First-principles data

Q: What does PBE0-D3(BJ) give for gaseous [Mg(OtBu)2]2?
A: The shortest Mg-O bond in the coordination sphere of the central atom is 1.775 angstrom, the maximum centre–ligand Mg–O bond distance is 1.936 angstrom, the q(Mg) of the central atom, IAO is 1.69 e, the q_Bader(Mg), central atom is 1.75 e and the r(M···M) between the two central atoms is 2.855 angstrom.